First-principles data

At the r2SCAN meta-GGA level, the (103) surface of Ca2YW2O8(AsO4) (I41/a) (ending in Ca2YO2 over O, from the bulk band edges) shows an electron affinity χ of 2.0 eV. At the HSE06 hybrid DFT level, interstitial Zn (Zn_i) in Zn3MgS4 (#121) (remark: further charges may be stable) shows a charge-state transition level (+2/+1) referenced to the VBM of 2.90 eV, a charge-state transition level (+2/+1) under the CBM of 0.72 eV, a charge-state transition level (+1/0) referenced to the VBM of 2.90 eV and a charge-state transition level (+1/0) under the CBM of 0.71 eV. According to r2SCAN+rVV10, the SnY4Te3 (101) surface (#139) (top layer half a layer of YTe, then YTe and YSn) has an E_vac − E_F of 3.0 eV. According to r2SCAN meta-GGA, the Ni5O12As2 (001) surface (#12) (top layer 3 O, then As) has an E_vac − E_F of 6.8 eV. According to HSE06 hybrid DFT, a Si-for-Ga substitution (Si_Ga) in Al2GaN3 (#9) has a charge-state transition level (+1/0) referenced to the VBM of 4.49 eV and a charge-state transition level (+1/0) under the CBM of 0.07 eV. At the HSE06 hybrid DFT level, the N-Li pair (N_O–Li_i) in monoclinic HfO2 (#14) (remark: N_O–Li_i(+5) may not be converged) shows a spin magnetic moment in the +5 charge state of 1 Bohr magnetons. According to HSE06 hybrid DFT, C on O's site next to S on O's site in β-Ga2O3 (C2/m) has an association energy (E_F at midgap, energy cost of separating the pair) of 0.47 eV, an association energy (E_F at the CBM, energy cost of separating the pair) of 0.58 eV and an association energy (neutral pair from neutral constituents, energy cost of separating the pair) of 1.29 eV. At the r2SCAN meta-GGA level, the (0001) surface of Y2Rh3Pt (R-3m) (ending in half a plane of Pt over Y) shows a surface energy of 1.9 J m-2. According to r2SCAN meta-GGA, the RuCuF6 (10-1) surface (#2) (top layer half a layer of F, then 2 F and CuRu) has a sphere-integrated magnetic moment of the topmost ruthenium atoms of 1.16 Bohr magnetons and a sphere-integrated magnetic moment of the topmost copper atoms of 0.66 Bohr magnetons. At the r2SCAN meta-GGA level, Ag/Ir site exchange in AgIr2Ca6 (#71) (charge: 0) shows a formation energy of a pair of neighbouring anti-site defects of 0.41 eV. At the r2SCAN+rVV10 level, PtLi2Br5 (#63) shows an exfoliation energy of 12.0 meV/Å², an energy cost per atom of exfoliating a layer of 49 meV atom⁻¹, an exfoliation energy E_exf with the layer frozen at its bulk geometry of 14.5 meV/Å², a monolayer DOS at E_F of 0.06 per eV per atom and a work function W of the 2D sheet of 5.76 eV. According to HSE06 hybrid DFT, the Be-O pair (Be_Ga–O_As) in zinc-blende GaAs (#216) (remark: the host may rearrange around Be_Ga–O_As(-2)) has a spin magnetic moment in the -2 charge state of 0 Bohr magnetons.